Simulation summary

- TiSi2 (space group Cmcm), Ga migration by the vacancy mechanism, on Si's site, paired with a vacancy of Si, axes a < c < b: RPBE on r²SCAN geometries (remark: the same calculation in r2SCAN missed its lab check) activation energy of diffusion at a fixed vacancy concentration 0.76 eV
- neutral Si–Ge bond hydrolysis in SiH₂(GeH₃)–GeH₃ (SiGe cluster model) in water, 1 extra explicit H2O, pure water, direct path, no adduct: ωB97M-V/C-PCM//B3LYP-D4 (remark: this method missed its lab check; the change with temperature is unreliable; ωB97M-V's barriers for Ge and SiGe are far above those from measured etch rates) log10 of the Eyring rate per bond in s⁻¹ (80 °C, in pure water) -9.4, log10 of the Eyring rate per bond in s⁻¹ (160 °C, in pure water) -6.5
- CaF2 (space group Fm-3m), Ni on Ca's site next to a vacancy of Ca, in the lowest form on its migration path: DFT-HSE06 (remark: a rival form or path lies close; not checked against measurements) relaxation volume (charge -2, Fermi level at the valence band top) 11.9 Å³, relaxation volume (charge -2, Fermi level at the conduction band bottom) -12.5 Å³
- fluorinated m-HfO₂(-111) with 18.3 F/nm², ligand transfer F* + SiFCl3 → Cl* + SiF2Cl2, which hands Cl to a top Hf atom (originally bonded to 5 F and 3 O), 1.31 nm² surface cell: r²SCAN+rVV10 (remark: this method missed its lab check on barriers; the barrier may be largely the molecule's release from another site; the starting site has a lower form; the surface is metastable, as it has a lower form) activation barrier (from the adsorbed state) 1.13 eV, transition-state energy (relative to the separated reactants) 0.54 eV, reverse barrier (from the adsorbed products) 0.69 eV
- aqueous conversion of [Pt(C5H7O2)(OH)3(H2O)2] (octahedral, singlet, ligand bound by 1 C) to [Pt(C5H7O2)(OH)3(H2O)] (octahedral, singlet, ligand bound by 2 carbonyl O), balanced by liquid water; ligand, in any protonation state: acetylacetonate: LC-ωPBE-D3(BJ)/SMD//B3LYP-D4 with no outer waters (remark: not checked against measurements) standard Gibbs energy change at 25 °C -10.9 kJ/mol
- 4H-SiC (space group P63mc), Ga on Si's site next to O on C's site, 4H polytype, charge 0, C1 symmetry: HSE06 at r²SCAN's lattice mean distance from O to 2 Si neighbours (for the defect's O) 1.768 Å
- Al_Si near the SiO₂/Al₀.₂₅Ga₀.₇₅N polar-face interfaces, within amorphous SiO₂, 2.4 Å from interface 1 (Al₀.₂₅Ga₀.₇₅N (0001), metal face, against SiO₂), 4 O neighbours at the site: HISS (remark: one site in one model; involves a charge at which the stack's own anions bond to each other; the same calculation in HSE06 missed its lab check) transition level above valence band of Al0.25Ga0.75N (+1/0) 0.65 eV
- reaction Ru(Me-amd)2(CO)2* → Ru(Me-amd)2(CO)* + CO* on Ru(10-15) precovered with 1.8 Me-amd per nm², 1.69 nm² cell, Me-amd: N,N'-dimethylacetamidinate: RPBE//rev-vdW-DF2 (remark: the reactant is unbound in this method, so this means little) activation barrier from the adsorbed reactant 0.71 eV
- free-standing ZrO₂ slab (parent phase: polar orthorhombic Pca21, orientation: (100), cation layers: 6), polar c axis, 1×2 surface cell (51 Å²), unpassivated, 1 Be_Zr + 1 V_O per cell, Be in the surface cation layer: r²SCAN+rVV10 (remark: not checked against measurements) solution energy (taking up wurtzite BeO and giving off monoclinic ZrO2) 0.381 eV per Be, change on doping in the vacuum-level step (face near the dopants minus far face) 0.08 eV
- (101) face of α-cristobalite (SiO₂) bearing 4.9 single silanols (≡Si–OH) per square nanometre, reaction O-H* + GeF4 → O-GeF3* + HF (first ligand exchange), 1.63 nm² supercell: r²SCAN+rVV10 (remark: the saddle covers only part of the step) change in the cell's outward dipole (at the transition state, from the surface before the step) -0.63 e Å
- disilicon dinitride oxide (Si₂N₂O) (space group No. 36), substitutional Mn on the Si site (Mn_Si), charge -1, spin 2, about C1 symmetry, nucleus: Si with 1 O at 1.64 Å and 3 N at 1.67 to 1.74 Å, 3.13 Å from the atom with the most spin: DD-PBE0 on HSE06 geometries (remark: the isotropic part lacks core polarization) isotropic ²⁹Si hyperfine coupling a -4.47 MHz, axial ²⁹Si hyperfine coupling b (A∥ = a + 2b) -0.53 MHz
- alpha-aluminium oxide, F–Mg defect pair (F_O–Mg_Al), charge -1, spin 1/2, about C1 symmetry, nucleus: Al with 5 O at 1.83 to 2.00 Å, 2.69 Å from the atom with the most spin: PBEsol on HSE06 geometries (remark: this charge is never the stable one; the isotropic part lacks core polarization) isotropic ²⁷Al hyperfine coupling a 214 MHz, axial ²⁷Al hyperfine coupling b (A∥ = a + 2b) 8.68 MHz